Computed values

beta-gallium oxide, Mo(Ga) defect, charge 0, spin 3/2, on the Ga site with 6 O at a mean 2.00 Å, about Cs symmetry, nucleus: Ga with 6 O at 1.93 to 2.09 Å, 3.12 Å from the atom with the most spin, mean of 2 alike; DFT-HSE06 (remark: the isotropic part lacks core polarization); principal ⁶⁹Ga hyperfine value (smallest in size): 33.4 MHz; principal ⁶⁹Ga hyperfine value (middle in size): 33.5 MHz; principal ⁶⁹Ga hyperfine value (largest in size): 35.8 MHz
bixbyite indium oxide, Br(O) defect, charge +2, spin 1/2, about C1 symmetry, nucleus: In with 4 O at 2.05 to 2.13 Å and 1 Br at 2.48 Å, 2.54 Å from the atom with the most spin; r2SCAN on HSE06 geometries (remark: the isotropic part lacks core polarization); isotropic ¹¹⁵In hyperfine coupling a: -9.50 MHz; axial ¹¹⁵In hyperfine coupling b (A∥ = a + 2b): -1.72 MHz
the aqueous reaction SiF3(CH=CH2) + HF → CH2(=CH2) + SiF4, undissociated molecules at 1 mol/L in pure water, no explicit solvent; DLPNO-CCSD(T)/CBS//B3LYP-D4 plus ωB97M-V/SMD solvation (remark: checked against only a few measurements; the continuum hydrates HF too weakly); Gibbs energy of reaction at 25 °C: -108.6 kJ/mol
wurtzite zinc oxide (P63mc), Sn(Zn)-Cu(Zn), lowest-energy structure taken separately for each charge; DD-r2SCAN (remark: its two charges lie on unlike sites or axes; not checked against measurements); transition level above valence band (+2/+1): 2.37 eV; pressure coefficient of the transition level's height above the valence band (+2/+1): -4 meV/GPa; pressure coefficient of the transition level's depth below the conduction band (+2/+1): 20 meV/GPa
m-hafnium oxide, Li(i)-Lu(Hf), lowest-energy structure taken separately for each charge; DD-r2SCAN (remark: not checked against measurements); relaxation volume (charge +1, Fermi level at the valence band top): 7.9 Å³; relaxation volume (charge +1, Fermi level at the conduction band bottom): 9.2 Å³
amorphous In-Ga-Zn-O (In:Ga:Zn = 1:1:4), O atom (bonded to 1 Ga and 2 Zn; to 1 Ga and 3 Zn without the defect; 2.65 Å from the defect) at an O vacancy with one H 3.8 Å away (charge -1; as H on metal; the missing O was bonded to 1 In, 1 Ga and 2 Zn; the metals nearest to the vacant site are Zn at 1.6 Å, In at 1.6 Å, Zn at 2.1 Å, Zn at 2.4 Å and Ga at 2.9 Å); HSE06 on r2SCAN geometries (remark: such values missed their lab check; a learned potential made the glass; it may ionize in a larger cell; metals trap two of the electrons, and in HSE06 such forms are almost never as stable as charge +1); quadrupole coupling C_Q of ¹⁷O: -2.81 MHz
a single Ir adatom at a B step (with a triangular microfacet) of Pd(111); DFT-PBEsol (remark: the same calculation in r2SCAN+rVV10 missed its lab check on barriers; the adatom is metastable, as it's lower once it enters or rearranges the surface); hopping barrier on the upper terrace: 0.076 eV; hopping barrier along the step's foot: 0.719 eV; barrier for descending the step by a hop, from its upper edge: 0.826 eV; Ehrlich-Schwoebel barrier by a hop (descent saddle less terrace saddle): 0.728 eV; barrier for descending the step by exchange, from its upper edge: 0.021 eV; Ehrlich-Schwoebel barrier by exchange (descent saddle less terrace saddle): -0.077 eV
Al-doped tetragonal (P42/nmc) Hf0.75Zr0.25O2 with Al on 6.25% of cation sites and compensating vacancies on 1.56% of O sites, zero stress, one Hf23Zr7Al2O63 special quasirandom structure (SQS); r2SCAN+rVV10 (remark: the tetragonal cell is distorted, and is tetragonal only on average); effective coordination number of Al: 4.3; mean bond length of Al: 1.825 Å; effective coordination number of Hf: 6.5; mean bond length of Hf: 2.126 Å; effective coordination number of Zr: 6.6; mean bond length of Zr: 2.144 Å
α-alumina, substitutional vanadium impurity at the Al site, charge +1, spin 1/2, about C1 symmetry, nucleus: O with 3 Al at 1.87 to 2.00 Å and 1 V at 1.91 Å, 1.91 Å from the atom with the most spin; r2SCAN on HSE06 geometries; quadrupole coupling eQVzz/h of ¹⁷O: 2.83 MHz; net spin on the atom (in its Voronoi cell): 0.031 electrons
oxygen-vacancy–nitrogen complex near the interface of an amorphous HfO2 film on amorphous SiO2, 1.2 Å from interface 1 on the amorphous HfO2 side; HISS (remark: one site in one model; a metastable level in HSE06; the same calculation in HSE06 missed its lab check); transition level above valence band of amorphous HfO2 (0/-1): 2.62 eV
adsorbate-free β-Si3N4(0001), N atom (in C2H8NSi; bonded to 2 C and Si, and to Si of the surface) of reacted SiH3(NMe2) (split into C2H8NSi (on N and Si) and H (on Si)), surface coverage 0.67 nm⁻²; r2SCAN+rVV10 (remark: the surface is metastable, as it has a lower form; other products may be lower); shortest bond length N-C: 1.50 Å; longest bond length N-C: 1.51 Å; bond length N-Si: 1.84 Å; bond length N-Si (to the surface): 1.93 Å; height above the adsorbate-free surface's top heavy atom: 1.4 Å
pristine Al(111), band of the Mo-F stretch of F bonded to Mo (mixed with the Al-F stretch of F bonded to Al and Mo; one mode per cell) at the reacting site after the step MoF6 → MoF5* + F*, 1.1 nm² supercell; r2SCAN+rVV10 (remark: not checked against measurements; the product may have lower forms); infrared intensity (per cell, field normal to the surface): 160 km/mol
hexagonal gallium nitride, Fe(Ga)-Ca(Ga), charge 0, spin 2, about Cs symmetry, nucleus: Ga with 4 N at 1.94 to 1.98 Å, 3.17 Å from the atom with the most spin; DFT-HSE06; quadrupole coupling eQVzz/h of ⁶⁹Ga: 9.85 MHz; field-gradient asymmetry η: 0.19; net spin on the atom (in its Voronoi cell): 0.010 electrons; net s spin on the atom (in its PAW sphere): 0.002 electrons; net p spin on the atom (in its PAW sphere): 0.005 electrons; net d spin on the atom (in its PAW sphere): 0.003 electrons
one Nb atom on free-standing monolayer 1H-MoTe2 with O in place of one Te of the upper face; HSE06+rVV10 on r2SCAN+rVV10 geometries (remark: not checked against measurements; the top is a crossing of two electronic states; a trap on the path costs more to leave; from below, a trap on the path costs more to leave; assumes that the spin changes freely); barrier to pass through the sheet from where it lands (from above): 1.84 eV; barrier to pass through the sheet from where it lands (from below): 0.27 eV
an extra Al atom in amorphous MgAl2O4, charge 0, mean over cells; DFT-r2SCAN (remark: not checked against measurements; a learned potential made the glass; a lower path may be missing); barrier to migrate 10 Å from its lowest site: 2.04 eV
zinc blende SiGe (F-43m), O(i)-Sb(Si), an ordered alloy, charge -1, Cs symmetry, local vibrational mode: the 4th highest of 8, mostly of atoms other than the defect's O; DFT-r2SCAN; harmonic wavenumber: 433 cm-1; harmonic wavenumber (¹⁸O in place of ¹⁶O at the defect's O): 432 cm-1
gaseous SiHEt3, name: triethylsilane; G0W0@ωB97X-D3(BJ)//ωB97X-D3(BJ); binding energy of occupied level 1 (counted from the highest, with levels of like energy grouped): 10.3 eV; binding energy of occupied level 2 (counted from the highest, with levels of like energy grouped): 11.1 eV; binding energy of occupied level 3 (counted from the highest, with levels of like energy grouped): 12.4 eV; binding energy of occupied level 4 (counted from the highest, with levels of like energy grouped): 12.7 eV; binding energy of occupied level 5 (counted from the highest, with levels of like energy grouped): 12.9 eV; binding energy of occupied level 6 (counted from the highest, with levels of like energy grouped): 13.3 eV
the aqueous cleavage of the Ge-O bond of Ge(SiH3)3-OH (a cluster model of SiGe) by F⁻, 3 further explicit waters, etchant at 1 mol/L, associative path; PBE0-D3(BJ)/SMD//B3LYP-D4 (remark: this method missed its lab check; the change with temperature is unreliable; rough, as its top isn't a saddle); log10 of the Eyring rate per bond in s⁻¹ (80 °C, 1 mol/L of etchant): -1.1
pristine Mo(110), band of the C-H stretch of CH bonded to two C and Mo (2 modes per cell) at the reacting site after the step C5H5* → C5H4* + H* (earlier: Cp is adsorbed alone), 1.1 nm² supercell; r2SCAN+rVV10 (remark: the product may have lower forms); mean length of the stretching bonds: 1.083 Å; Cartesian force constant between the bond's two atoms (along the bond): 33.4 eV/Å²
reaction CH3C(CH2)CH2* → tmm* + H* on Hf/N-terminated HfN(100), tmm: trimethylenemethane; harmonic transition-state theory on RPBE//rev-vdW-DF2; log10 of the forward rate constant in s⁻¹ (200 °C): 0.9; log10 of the forward rate constant in s⁻¹ (300 °C): 3.0; log10 of the forward rate constant in s⁻¹ (400 °C): 4.5; log10 of the backward rate constant in s⁻¹ (300 °C, per site at unit coverages): 0.8
amorphous In-Ga-Zn-O (In:Ga:Zn = 4:2:3), O atom (bonded to 1 Ga and 2 Zn; 3.26 Å from the defect) at an O vacancy (charge 0; the missing O was bonded to 2 In and 1 Zn; nearest metals In at 1.8 Å, Zn at 2.0 Å, In at 2.1 Å, In at 3.5 Å and Ga at 3.5 Å); HSE06 on r2SCAN geometries (remark: such values missed their lab check; a learned potential made the glass); quadrupole coupling C_Q of ¹⁷O: 4.45 MHz
3C-silicon carbide, C(Si)-C(Si), 3C polytype, charge +1, spin 1/2, about Cs symmetry, nucleus: C with 1 C at 1.67 Å and 3 Si at 1.92 to 1.93 Å, 2.53 Å from the atom with the most spin; r2SCAN on HSE06 geometries; net spin on the atom (in its Voronoi cell): 0.055 electrons
bare Ir(111), band of the bend of CH bonded to two C and Ir (mixed with the C-C stretch of CH bonded to two C and Ir; bend of CH bonded to two C and Pt; the 4th highest in wavenumber of 6 such; one mode per cell) at the reacting site after the step Pt(MeCp)Me3 → Pt(MeCp)Me2* + Me*, 1.0 nm² cell; r2SCAN+rVV10 (remark: other bonds also changed, which the equation doesn't show; the product may have lower forms); share of the named motion in the band: 44 %
Si(100)-(2×1), with one H on each dimer atom, reaction Si-H* + Sb(OEt)3 → Si-Sb(OEt)2* + EtOH (ligand exchange on a hydrogen-ended surface), 1.18 nm² cell; r2SCAN+rVV10 (remark: not checked against measurements); activation barrier (from the adsorbed state): 0.91 eV; transition-state energy (relative to the separated reactants): 0.32 eV; reverse barrier (from the adsorbed products): 0.19 eV
lone indium atom on a free-standing one-layer 1H-MoTe2 membrane with one vacant Te column (two Te atoms missing); HSE06+rVV10 on r2SCAN+rVV10 geometries (remark: not checked against measurements; the top is a crossing of two electronic states; assumes that the spin changes freely; leaving the opening costs more; at its deepest site the atom has taken the place of one Mo, which it pushed off); barrier to pass through the sheet from its deepest site: 1.25 eV
non-crystalline La2Si2O7, one N2 molecule; r2SCAN on r2SCAN+rVV10 geometries (remark: not checked against measurements; a learned potential made the glass; in some cells a lower path may be missing, or what the saddle joins is unconfirmed, or the top is approximate, as no saddle converged, or the barrier is only a lower bound for its path, or one of the path's saddles is unconfirmed, so the barrier may be too low); barrier to permeation (highest point of the easiest path through the glass, relative to the free gas, median over 5 cells): 2.70 eV
rock-salt CaO with 2 Mg for Ca in 16 formula units, one quasi-random cell, stress-free, space group Fmmm; r2SCAN+rVV10 (remark: not checked against measurements); mean bond length of Mg: 2.260 Å; shortest bond of Mg: 2.225 Å; effective coordination number of Mg: 6; largest displacement of Mg from its ideal site: 0.05 Å; mean bond length of Ca: 2.369 Å; shortest bond of Ca: 2.326 Å
antipolar Pbca-ZrO2 with 6.25% of the host cations replaced by tin, in-plane lattice fixed to the polar phase's (001) plane at -2% biaxial strain, most stable orientation of this phase, one Zr30Sn2O64 special quasirandom structure; r2SCAN+rVV10; effective coordination number of Sn: 6.8; mean bond length of Sn: 2.133 Å; effective coordination number of Zr: 6.8; mean bond length of Zr: 2.151 Å; effective coordination number of O: 3.4; mean bond length of O: 2.147 Å
bare Ge(100) slab with p(2×2) dimer buckling, N atom (in C6H18N3Zr; bonded to 2 C and Zr, and to Ge of the surface) of the adsorbed product of the step Zr(NMe2)4 → Zr(NMe2)3* + NMe2*, surface coverage 0.78 nm⁻²; HSE06 ΔSCF on r2SCAN+rVV10 geometries (remark: not checked against measurements; the product may have lower forms); core-level N 1s binding-energy shift (relative to N bonded to 2 C and Zr in gaseous Zr(NMe2)4): 1.12 eV
h-BN (P63/mmc), N on B's site next to interstitial H, at the measured lattice, charge 0, spin 1/2, about Cs symmetry, nucleus: B with 3 N at 1.44 to 1.45 Å, 3.06 Å from the atom with the most spin, mean of 2 alike; r2SCAN on HSE06 geometries (remark: in a test radical the isotropic part was over 25% off the all-electron value); isotropic ¹¹B hyperfine coupling a: -0.06 MHz; axial ¹¹B hyperfine coupling b (A∥ = a + 2b): 0.71 MHz
4-layer GaS with AbbA BccB CbbC AccA stacking, site letters run upward through the stack, cations lowercase and anions uppercase; HSE06-D3(BJ) on r2SCAN+rVV10 geometries (remark: not checked against measurements); electrostatic potential step (vacuum above minus below): 0.0 mV; out-of-plane 2D polarization (positive upward): 0.000 pC/m
V_O–F complex near the interface of Al2O3 with As-terminated GaAs(001), a-Al2O3, 1.8 Å from interface 1 = upper As-terminated GaAs(001) surface in contact with Al2O3; DFT-HSE06 (remark: one site in one model; not checked against measurements); binding energy (positive if bound) relative to a free F atom (Fermi level at the VBM of GaAs): 5.81 eV